{"formula": "Si–O bond scission in aqueous Si(OSiH3)2(OH)-OSiH3, a molecular model of SiO2, by H2O with the aid of HF", "case": "explicit solvation by 3 further H2O, 1 mol dm⁻³ etchant, by an associative mechanism", "xc": "r2SCAN-D4/SMD//B3LYP-D4", "remark": "this method missed its lab check", "ΔG_RC relative to isolated reactants (T = 25 °C) [kJ mol⁻¹]": 22.1, "relative Gibbs energy of TS1 (Si-O formation, 25 °C, separated reactants taken as zero) [kJ mol⁻¹]": 60.6, "Gibbs free energy change for forming the intermediate adduct from the separated reactants at 25 °C [kJ mol⁻¹]": 55.7, "ΔG(TS2, Si–O cleavage + 2 H transfers) vs. separated reactants at 25 °C [kJ mol⁻¹]": 75.7, "Gibbs free energy of the product complex relative to the separated reactants at 25 °C [kJ mol⁻¹]": 32.8}
{"formula": "the aqueous cleavage of the Si-Si bond of Si(OH)3-SiH3 (a cluster model of silicon) by water (helped by F⁻)", "case": "3 further explicit waters, etchant at 1 mol/L, associative path", "xc": "DLPNO-CCSD(T)/CBS//B3LYP-D4 plus ωB97M-V/SMD solvation", "remark": "this method missed its lab check", "ΔG_RC relative to isolated reactants (T = 25 °C) [kJ mol⁻¹]": 12.3, "relative Gibbs energy of TS1 (Si-O formation, 25 °C, separated reactants taken as zero) [kJ mol⁻¹]": 64.7, "relative free energy ΔG of the adduct IM1 at 25 °C (separated reactants taken as zero) [kJ mol⁻¹]": 62.8, "relative Gibbs free energy of transition state 2 at 25 °C (Si–Si bond cleavage and H transfer, separated reactants taken as zero) [kJ mol⁻¹]": 82.0, "relative free energy of the bond-cleaved second intermediate bearing a new group on its center (25 °C, sum of isolated reactants set to zero) [kJ mol⁻¹]": 50.4, "G(TS3, 3 H transfers) − ΣG(isolated reactants) at 25 °C [kJ mol⁻¹]": 53.9}
{"formula": "HF-mediated Ge–Si bond scission in the SiGe model cluster GeH(OH)2-SiH3 in water", "case": "explicit solvation by 3 further H2O, 1 mol dm⁻³ etchant, by an associative mechanism", "xc": "DLPNO-CCSD(T)/CBS//B3LYP-D4 plus ωB97M-V/SMD solvation", "remark": "this method missed its lab check", "ΔG_RC relative to isolated reactants (T = 25 °C) [kJ mol⁻¹]": 19.3, "relative free energy ΔG of the adduct IM1 at 25 °C (separated reactants taken as zero) [kJ mol⁻¹]": 75.0, "G(TS2) − G(separated reactants) for the Ge–Si bond-breaking step at 25 °C [kJ mol⁻¹]": 173.2, "relative free energy of the bond-cleaved second intermediate bearing a new group on its center (25 °C, sum of isolated reactants set to zero) [kJ mol⁻¹]": 163.9, "Gibbs free energy of the product complex relative to the separated reactants at 25 °C [kJ mol⁻¹]": -12.8}
{"formula": "joint attack of aqueous HF and H3O⁺ on cluster-modeled low-k organosilicate (Si(CH3)2(OH)-OH) with Si-O bond rupture", "case": "3 additional explicit water molecules, 1 M preassociated etchant, direct pathway without adduct formation", "xc": "ωB97M-V/C-PCM//B3LYP-D4", "remark": "this method missed its lab check", "ΔG_RC relative to isolated reactants (T = 25 °C) [kJ mol⁻¹]": 2.1, "Gibbs free energy of the transition state (Si–F formation, Si–O cleavage, 3 H transfers) relative to the separated reactants at 25 °C [kJ mol⁻¹]": 53.0, "Gibbs free energy of the product complex relative to the separated reactants at 25 °C [kJ mol⁻¹]": -22.2}
{"formula": "HF-mediated Si–N bond scission in the SiCN model cluster Si(CH2SiH3)(OH)2-NHSiH3 in water", "case": "explicit solvation by 3 further H2O, 1 mol dm⁻³ etchant, by an associative mechanism", "xc": "PBE0-D3(BJ)/SMD//B3LYP-D4", "remark": "this method missed its lab check", "ΔG_RC relative to isolated reactants (T = 25 °C) [kJ mol⁻¹]": 23.4, "relative Gibbs energy of TS1 (Si-F formation, 25 °C, separated reactants taken as zero) [kJ mol⁻¹]": 55.2, "Gibbs free energy change for forming the intermediate adduct from the separated reactants at 25 °C [kJ mol⁻¹]": -0.9, "G(TS2) − G(separated reactants) for the Si–N bond-breaking step at 25 °C [kJ mol⁻¹]": 2.8, "Gibbs free energy of the product complex relative to the separated reactants at 25 °C [kJ mol⁻¹]": -37.7}
{"formula": "the aqueous cleavage of the Ge-Ge bond of Ge(GeH3)(OH)2-GeH3 (a cluster model of germanium) by F⁻ with NH4⁺", "case": "3 further explicit waters, etchant at 1 mol/L, its parts already together, associative path", "xc": "PBE0-D3(BJ)/SMD//B3LYP-D4", "remark": "this method missed its lab check", "ΔG_RC relative to isolated reactants (T = 25 °C) [kJ mol⁻¹]": 13.9, "relative Gibbs energy of TS1 (Ge-F formation, 25 °C, separated reactants taken as zero) [kJ mol⁻¹]": 47.4, "relative free energy ΔG of the adduct IM1 at 25 °C (separated reactants taken as zero) [kJ mol⁻¹]": 40.6, "G(TS2) − G(separated reactants) for the Ge–Ge bond-breaking step at 25 °C [kJ mol⁻¹]": 108.7, "relative free energy of the bond-cleaved second intermediate bearing a new group on its center (25 °C, sum of isolated reactants set to zero) [kJ mol⁻¹]": 99.0, "ΔG(separated reactants → H-transfer TS3) at 25 °C [kJ mol⁻¹]": 111.1}
{"formula": "Si-N hydrolysis step in acidic wet etching of SiCN (modeled by the Si(NH2)3-NHCH3 cluster) with aqueous H3O⁺", "case": "explicit solvation by 3 further H2O, 1 mol dm⁻³ etchant, by an associative mechanism", "xc": "PBE0-D3(BJ)/SMD//B3LYP-D4", "remark": "this method missed its lab check", "ΔG_RC relative to isolated reactants (T = 25 °C) [kJ mol⁻¹]": -43.1, "relative Gibbs energy of TS1 (Si-O formation, 25 °C, separated reactants taken as zero) [kJ mol⁻¹]": -12.8, "relative free energy ΔG of the adduct IM1 at 25 °C (separated reactants taken as zero) [kJ mol⁻¹]": -27.1, "relative Gibbs energy of TS2 (3 H transfers, 25 °C, separated reactants = 0) [kJ mol⁻¹]": -20.8, "Gibbs energy ΔG of the 2nd intermediate (addition complex) relative to the infinitely separated reactants at 25 °C [kJ mol⁻¹]": -97.4, "G_rel of the 3rd TS (Si-N bond-breaking step, T = 25 °C, zero at isolated reactants) [kJ mol⁻¹]": -56.7}
{"formula": "aqueous Si-O bond rupture in the Si(NH2)(OH)2-OSiH3 cluster model of Si oxynitride with H3PO4 as the etching species", "case": "explicit solvation by 3 further H2O, 1 mol dm⁻³ etchant, by an associative mechanism", "xc": "r2SCAN-D4/SMD//B3LYP-D4", "remark": "this method missed its lab check", "ΔG_RC relative to isolated reactants (T = 25 °C) [kJ mol⁻¹]": -12.9, "relative free energy ΔG of the adduct IM1 at 25 °C (separated reactants taken as zero) [kJ mol⁻¹]": -40.7, "Gibbs energy ΔG of the 2nd intermediate (addition complex) relative to the infinitely separated reactants at 25 °C [kJ mol⁻¹]": 13.2, "G_rel of the 3rd TS (Si-O bond-breaking step, T = 25 °C, zero at isolated reactants) [kJ mol⁻¹]": 24.5, "Gibbs free energy of the product complex relative to the separated reactants at 25 °C [kJ mol⁻¹]": 5.2}
{"formula": "Y-O hydrolysis step in acidic wet etching of Y2O3 (modeled by the Y(OH)2(H2O)-OY(OH)2(H2O) cluster) with aqueous H3O⁺", "case": "extra explicit H2O: 3, etchant: 1 mol/L, reaction type: hydrolysis", "xc": "ωB97M-V/C-PCM//B3LYP-D4", "remark": "this method missed its lab check; includes the metal's uptake of water; the metal may hold too few waters; forms with a further bridge, which can be much lower, were left out", "ΔG_RC relative to isolated reactants (T = 25 °C) [kJ mol⁻¹]": -170.0, "transition-state Gibbs energy with respect to the separated reactants (Y–O scission, 25 °C) [kJ mol⁻¹]": -78.8, "Gibbs free energy of the product complex relative to the separated reactants at 25 °C [kJ mol⁻¹]": -90.5}
{"formula": "Si-Si bond cleavage in Si(SiH3)2(OH)-SiH3 (a cluster model of silicon) by HF in aqueous solution", "case": "explicit solvation by 4 further H2O, 1 mol dm⁻³ etchant, by an associative mechanism", "xc": "LC-ωPBE-D3(BJ)/SMD//B3LYP-D4", "remark": "this method missed its lab check", "ΔG_RC relative to isolated reactants (T = 25 °C) [kJ mol⁻¹]": 25.1, "relative Gibbs energy of TS1 (Si-F formation, 25 °C, separated reactants taken as zero) [kJ mol⁻¹]": 72.7, "relative free energy ΔG of the adduct IM1 at 25 °C (separated reactants taken as zero) [kJ mol⁻¹]": 62.6, "G(TS2) − G(separated reactants) for the Si–Si bond-breaking step at 25 °C [kJ mol⁻¹]": 109.8, "relative free energy of the bond-cleaved second intermediate bearing a new group on its center (25 °C, sum of isolated reactants set to zero) [kJ mol⁻¹]": 99.2, "ΔG(separated reactants → H-transfer TS3) at 25 °C [kJ mol⁻¹]": 98.5}
{"formula": "aqueous cleavage of the B-O bond of [B(OH)3-OSiH3]⁻ (a cluster model of borosilicate glass) by F⁻", "case": "extra explicit H2O: 3, etchant: 1 mol/L, mechanism: dissociative", "xc": "r2SCAN-D4/SMD//B3LYP-D4", "remark": "this method missed its lab check; continuum solvation is poor at so high a charge", "ΔG_RC relative to isolated reactants (T = 25 °C) [kJ mol⁻¹]": 24.0, "Gibbs energy of the first transition state relative to the separated reactants (B-O breaks, 25 °C) [kJ/mol]": 47.3, "G(intermediate) − G(separated reactants) at 25 °C (bond cleaved, no new bond in its place) [kJ mol⁻¹]": 13.5, "ΔG of TS2 vs. separated reactants (B–F formation, 25 °C) [kJ mol⁻¹]": 45.2, "Gibbs free energy of the product complex relative to the separated reactants at 25 °C [kJ mol⁻¹]": 24.8}
{"formula": "aqueous cleavage of the Si-N bond of Si(OH)3-N(SiH3)2 (a cluster model of silicon nitride) by NH2OH (by its O)", "case": "explicit solvation by 3 further H2O, 1 mol dm⁻³ etchant, by an associative mechanism", "xc": "LC-ωPBE-D3(BJ)/SMD//B3LYP-D4", "remark": "this method missed its lab check", "ΔG_RC relative to isolated reactants (T = 25 °C) [kJ mol⁻¹]": 16.1, "relative Gibbs energy of TS1 (Si-O formation, 25 °C, separated reactants taken as zero) [kJ mol⁻¹]": 49.4, "relative free energy ΔG of the adduct IM1 at 25 °C (separated reactants taken as zero) [kJ mol⁻¹]": 43.4, "TS2 free energy referenced to the free reactants (H-transfer step, T = 25 °C) [kJ mol⁻¹]": 79.5, "Gibbs energy ΔG of the 2nd intermediate (addition complex) relative to the infinitely separated reactants at 25 °C [kJ mol⁻¹]": 60.9, "Gibbs free energy of the product complex relative to the separated reactants at 25 °C [kJ mol⁻¹]": 4.9}
{"formula": "the aqueous oxidation of the Si-Sn bond of Si(OH)3-SnH3 (a cluster model of SiGeSn) by HO2⁻", "case": "3 further explicit waters, etchant at 1 mol/L, multistep oxidation", "xc": "LC-ωPBE-D3(BJ)/SMD//B3LYP-D4", "remark": "this method missed its lab check", "ΔG_RC relative to isolated reactants (T = 25 °C) [kJ mol⁻¹]": -19.6, "relative Gibbs energy of TS1 (Si-O formation, 25 °C, separated reactants taken as zero) [kJ mol⁻¹]": 23.5, "Gibbs free energy change for forming the intermediate adduct from the separated reactants at 25 °C [kJ mol⁻¹]": 17.2, "Gibbs free energy of the product complex relative to the separated reactants at 25 °C [kJ mol⁻¹]": -460.4}
{"formula": "oxidation of the Ga–P bond in the GaP cluster model Ga(OH)2(H2O)-PH2 by Br2 in aqueous solution", "case": "3 more waters included explicitly, 1 mol dm⁻³ etchant, oxidation proceeds stepwise", "xc": "ωB97M-V/C-PCM//B3LYP-D4", "remark": "this method missed its lab check; includes the metal's uptake of water; the metal may hold too few waters", "ΔG_RC relative to isolated reactants (T = 25 °C) [kJ mol⁻¹]": -0.5, "Gibbs energy of the first intermediate relative to the separated reactants (with the bond whole and no new group other than water on the metal after the oxidant has split, 25 °C) [kJ/mol]": -143.5, "Gibbs energy of the second intermediate relative to the separated reactants (with the bond whole and no new group other than water on the metal after the oxidant has split, 25 °C) [kJ/mol]": -159.9, "Gibbs energy of the third intermediate relative to the separated reactants (with the bond whole and a new group other than water on the metal after the oxidant has split, 25 °C) [kJ/mol]": -177.2, "ΔG_TS4 relative to the sum of the isolated reactants (Ga-P scission, T = 25 °C) [kJ mol⁻¹]": -165.3, "Gibbs free energy of the product complex relative to the separated reactants at 25 °C [kJ mol⁻¹]": -285.1}
{"formula": "the aqueous cleavage of the Si-N bond of Si(CH3)2(NH2)-NHSiH3 (a cluster model of SiCN) by HF", "case": "3 further explicit waters, etchant at 1 mol/L, associative path", "xc": "ωB97M-V/SMD//B3LYP-D4", "remark": "this method missed its lab check", "ΔG_RC relative to isolated reactants (T = 25 °C) [kJ mol⁻¹]": -8.2, "relative Gibbs energy of TS1 (Si-F formation, 25 °C, separated reactants taken as zero) [kJ mol⁻¹]": 7.3, "relative free energy ΔG of the adduct IM1 at 25 °C (separated reactants taken as zero) [kJ mol⁻¹]": -28.0, "Gibbs energy ΔG of the 2nd intermediate (addition complex) relative to the infinitely separated reactants at 25 °C [kJ mol⁻¹]": 27.8, "G(TS3, Si-N breaking + H transfer) − G(separated reactants) at 25 °C [kJ mol⁻¹]": 30.8, "Gibbs free energy of the product complex relative to the separated reactants at 25 °C [kJ mol⁻¹]": -60.3}
{"formula": "Si–N bond cleavage in Si(CH2SiH3)(OH)2-NHSiH3 (a cluster model of SiCN) by HF2⁻ in aqueous solution", "case": "explicit solvation by 3 further H2O, 1 mol dm⁻³ etchant, by an associative mechanism", "xc": "r2SCAN-D4/SMD//B3LYP-D4", "remark": "this method missed its lab check", "ΔG_RC relative to isolated reactants (T = 25 °C) [kJ mol⁻¹]": 9.3, "relative Gibbs energy of TS1 (Si-F formation, 25 °C, separated reactants taken as zero) [kJ mol⁻¹]": 58.2, "Gibbs free energy change for forming the intermediate adduct from the separated reactants at 25 °C [kJ mol⁻¹]": 5.5, "Gibbs free energy of the product complex relative to the separated reactants at 25 °C [kJ mol⁻¹]": -36.3}